SrB2S4 (P2/m), arsenic dopant on a sulfur site (site 1 of 2), 1 in 16 by DD-PBE0 (remark: doubtful) -> computed largest Eg near the Fermi energy 1.660 eV
MgCdS2 (P3m1), neutral antisite magnesium on the cadmium sublattice (site 1 of 2), 32-atom cell by mBEEF -> computed largest Eg near the Fermi energy 2.785 eV, computed E_LUMO − E_HOMO 2.785 eV